Computed values

PBE run on rocksalt ITl, under biaxial strain of +1% in the (001) plane, other dimensions fixed finished: E_strain = 0.976 meV atom⁻¹, average in-plane stress (tensile positive) = 0.335 GPa
LDA run on CaMgH4 (P21/m), -2.25% biaxial strain in the (010) plane, other dimensions held (remark: doubtful: it relaxed to a cell whose proportions differ from the given one's by over 8%) finished: E_strain = 4.029 meV atom⁻¹, average in-plane stress (tensile positive) = -3.003 GPa
MACE-MPA-0 (machine-learned potential) run on cubic Mg2O4V (#227), [001]–[110] shear strain: +3.6% finished: E_strain = 3.836 meV atom⁻¹, shear stress τ = 3.145 GPa
PBE run on trigonal ordered ZnSe0.5Te0.5 (#156), ε_[0001] = +3%, uniaxial finished: E_strain = 5.903 meV atom⁻¹, axial stress under uniaxial loading (tensile positive) = 2.489 GPa
LDA run on In2TeS (Fmmm), +2.4% shear strain between [100] and [010] finished: E_strain = 0.337 meV atom⁻¹, shear stress τ = 0.160 GPa
PBEsol run on rhombohedral ordered Sn0.75Ge0.25Te0.75Se0.25 (#160), -1% (0001) biaxial strain finished: E_strain = 1.174 meV atom⁻¹, average in-plane stress (tensile positive) = -0.613 GPa
PET-MAD-S 1.6 (machine-learned potential) run on γ-Ca2O4Si (#62), under biaxial strain of +2.4% in the (010) plane, other dimensions fixed finished: E_strain = 10.37 meV atom⁻¹, average in-plane stress (tensile positive) = 4.796 GPa
PET-OMat-S (machine-learned potential) run on tetragonal Fe2MgO4 (#141), ε_[100] = -2.4%, uniaxial (remark: doubtful) finished: E_strain = 3.766 meV atom⁻¹, axial stress under uniaxial loading (tensile positive) = -4.617 GPa
PET-OMat-S (machine-learned potential) run on hexagonal InS4SnTa2 (#187), ε_[0001] = +1.5%, uniaxial finished: E_strain = 1.740 meV atom⁻¹, axial stress under uniaxial loading (tensile positive) = 1.648 GPa
PET-MAD-S 1.6 (machine-learned potential) run on Mn2FeNi (P4/mmm), +0.5% biaxial strain in the (100) plane finished: E_strain = 0.578 meV atom⁻¹, average in-plane stress (tensile positive) = 1.771 GPa
MACE-MPA-0 (machine-learned potential) run on orthorhombic Al5Ti3 (#47), +1.5% (001) biaxial strain finished: E_strain = 4.114 meV atom⁻¹, average in-plane stress (tensile positive) = 2.641 GPa
PBE run on AgCd2AlS4 (Pmn21), +2% biaxial strain in the (001) plane (remark: doubtful: it includes the strain energy of another functional's geometry) finished: E_strain = -6.102 meV atom⁻¹
GFN1-xTB (tight binding) run on trigonal ordered Ga0.75Al0.25N (#156), [0001]–[1-100] shear strain: +3.6% finished: E_strain = 2.155 meV atom⁻¹, shear stress τ = 1.492 GPa
optB86b-vdW run on cubic ordered PbTe0.25Se0.75 (#221), ε_[111] = -3.6%, uniaxial finished: E_strain = 5.053 meV atom⁻¹, axial stress under uniaxial loading (tensile positive) = -1.336 GPa
PBEsol run on hexagonal SZn (#186), under biaxial strain of +1.6% in the (11-20) plane, other dimensions fixed finished: E_strain = 4.783 meV atom⁻¹, average in-plane stress (tensile positive) = 2.741 GPa
PBEsol run on In6WO12 (R-3), +4.5% biaxial strain in the (0001) plane, other dimensions held (remark: doubtful) finished: E_strain = 48.03 meV atom⁻¹
LDA run on ReO3-type O3W, ε_[001] = +1.6%, uniaxial finished: E_strain = 6.454 meV atom⁻¹, axial stress under uniaxial loading (tensile positive) = 10.08 GPa
PBE run on tetragonal As3Cs5Sr2 (#139), under biaxial strain of +1.5% in the (100) plane, other dimensions fixed finished: E_strain = 1.831 meV atom⁻¹, average in-plane stress (tensile positive) = 0.459 GPa
MACE-MPA-0 (machine-learned potential) run on CuAu-ordered GaSb0.5As0.5 (#115), +0.8% (110) biaxial strain finished: E_strain = 0.750 meV atom⁻¹, average in-plane stress (tensile positive) = 0.553 GPa
Stillinger-Weber (force field) run on trigonal ordered Cd0.5Zn0.5S0.5Se0.5 (#156), +2% (0001) biaxial strain finished: E_strain = 8.068 meV atom⁻¹, average in-plane stress (tensile positive) = 2.709 GPa
Tersoff (force field) run on 4H-CSi (#186), +1.2% (0001) biaxial strain finished: E_strain = 5.381 meV atom⁻¹, average in-plane stress (tensile positive) = 6.791 GPa
MEAM (force field) run on α-Ti, ε_[1-100] = +0.5%, uniaxial finished: E_strain = 0.167 meV atom⁻¹, axial stress under uniaxial loading (tensile positive) = 0.607 GPa
MACE-MPA-0 (machine-learned potential) run on orthorhombic Pb3Si5 (#25), ε_[100] = +0.5%, uniaxial finished: E_strain = 0.086 meV atom⁻¹, axial stress under uniaxial loading (tensile positive) = 0.192 GPa
MACE-MPA-0 (machine-learned potential) run on orthorhombic As3CoHf3Ru2 (#38), under biaxial strain of +1.5% in the (001) plane, other dimensions fixed finished: E_strain = 10.11 meV atom⁻¹, average in-plane stress (tensile positive) = 6.476 GPa
PBE run on Cs2AgGaCl6 (P-3m1), +2.4% uniaxial strain along [0001] finished: E_strain = 1.328 meV atom⁻¹, axial stress under uniaxial loading (tensile positive) = 0.695 GPa
MEAM (force field) run on hexagonal Co3Cu (#187), [1-100]–[0001] shear strain: +2.25% finished: E_strain = 1.194 meV atom⁻¹, shear stress τ = 1.503 GPa
MACE-MPA-0 (machine-learned potential) run on tetragonal HV2 (#141), -3% (001) biaxial strain finished: E_strain = 14.82 meV atom⁻¹, average in-plane stress (tensile positive) = -7.831 GPa
GFN1-xTB (tight binding) run on h-BN, ε_[1-100] = +0.8%, uniaxial finished: E_strain = 1.399 meV atom⁻¹, axial stress under uniaxial loading (tensile positive) = 6.115 GPa
MACE-MPA-0 (machine-learned potential) run on L12 Fe3Ga, under biaxial strain of +1.5% in the (001) plane, other dimensions fixed finished: E_strain = 4.695 meV atom⁻¹, average in-plane stress (tensile positive) = 3.933 GPa
PET-OMAD-S+D3(BJ) (machine-learned potential) run on tetragonal HgKO2Rb (#107), ε_[001] = +2.4%, uniaxial finished: E_strain = 2.421 meV atom⁻¹, axial stress under uniaxial loading (tensile positive) = 1.417 GPa
SevenNet-0 (machine-learned potential) run on monoclinic EuMn4P4Sc (#10), ε_[010] = +2.4%, uniaxial finished: E_strain = 3.049 meV atom⁻¹, axial stress under uniaxial loading (tensile positive) = 2.686 GPa
MACE-MPA-0 (machine-learned potential) run on cubic ordered Sn0.125Si0.375Ge0.5 (#215), under biaxial strain of +2% in the (001) plane, other dimensions fixed finished: E_strain = 7.976 meV atom⁻¹, average in-plane stress (tensile positive) = 2.567 GPa